Simulation summary

[r2SCAN meta-GGA] Zr₂HfTiSi₄ (P2₁, #4), 2 + 2 superlattice: mean distance from Ti to its 7 nearest neighbours = 2.690 Å, mean distance from Hf to its 7 nearest neighbours = 2.721 Å